r2SCAN+rVV10 run on α-cristobalite SiO2(101) with 4.9 single silanols per nm², reaction O-Si(SiCl3)Cl2* + tBuOH → O-Si(SiCl3)Cl(OtBu)* + HCl (co-reactant's ligand exchange; following O-H* + Si2Cl6 → O-Si(SiCl3)Cl2* + HCl; the grafted Si is bonded to one O of the surface; SiCl3 = trichlorosilyl), 1.63 nm² cell finished: reaction-induced change in the cell's outward surface dipole, with any gaseous byproduct removed, relative to the surface before the step = 0.33 e Å